Computed values

With rev-vdW-DF2, we obtain for solid Hf(mmp)2(OtBu)2 (molecular crystal, space group P212121, 4 formula units per primitive cell, an ordered model of a disordered crystal) a mean Hf-O bond length of 2.120 Å, a shortest intermolecular H-H contact of 2.19 Å, a shortest intermolecular C-H contact of 2.82 Å and a shortest intermolecular O-H contact of 2.65 Å.
Calculations on solid Hf(C12H26N2O2)(OiPr)2 (C12H26N2O2 has SMILES CN(CCN(C)CC(C)(C)[O-])CC(C)(C)[O-]) (hypothetical P-1 molecular crystal with 2 formula units in the primitive cell, packing taken from the Ti analog) with rev-vdW-DF2 yield a mean Hf-O bond length of 2.003 Å, a mean Hf-N bond length of 2.428 Å, a shortest intermolecular H-H contact of 2.20 Å, a shortest intermolecular C-H contact of 2.87 Å and a shortest intermolecular C-C contact of 3.58 Å.
With rev-vdW-DF2, we obtain for solid Hf(C8H14NO2)2(OtBu)2 (C8H14NO2 has SMILES CC1(C)COC(C(C)(C)[O-])=N1) (molecular crystal, space group P21/c, Z = 4 in the primitive cell) a mean Hf-O bond length of 2.009 Å, a mean Hf-N bond length of 2.367 Å, a shortest intermolecular C-H contact of 2.72 Å, a shortest intermolecular H-H contact of 2.22 Å and a shortest intermolecular O-H contact of 2.65 Å.
With rev-vdW-DF2, we obtain for solid Hf(thd)3(NO3) (molecular crystal, space group P-1, 2 formula units per primitive cell, an ordered model of a disordered crystal) a mean Hf-O bond length of 2.180 Å, a shortest intermolecular O-H contact of 2.40 Å, a shortest intermolecular H-H contact of 2.15 Å and a shortest intermolecular C-C contact of 3.37 Å.